DFT results

According to DFT (LDA), the (001) face of KCl3 (potassium trichloride) (space group P-1) (d_slab = 15.2 Å) has a CBM depth below vacuum of 5.0 eV. At the DFT-r2SCAN level, the (100) surface of Sr2BeP2 (space group Cmc21) (3.9 Å film) shows a CBM depth below vacuum of 2.5 eV. According to DFT-PBEsol, a (100) film of BeTl2SiTe4 (~8 Å thick, indexed on the ordered crystal's axes) has a CBM depth below vacuum of 4.8 eV. According to DFT-r2SCAN, a TeSe(100) slab (space group P212121) (d_slab = 9.5 Å) has a CBM depth below vacuum of 4.6 eV.